Calculated properties

low-cristobalite SiO2(101) (single-silanol coverage: 4.9 nm⁻²), band of the O-H stretch of OH bonded to Ga and Hf (one mode per cell) at the reacting site after the step Hf-O-H* + GaMe3 → Hf-O-GaMe2* + CH4 (earlier: HfCl4 binds at O-H and loses Cl as HCl, then H2O replaces the grafted group's Cl with OH, releasing HCl (three times)), slab model with a cell area of 1.6 nm² by rev-vdW-DF2 (remark: not checked against measurements; the product may have lower forms) -> infrared intensity I_⊥ (per cell, field perpendicular to the surface plane) 41 km/mol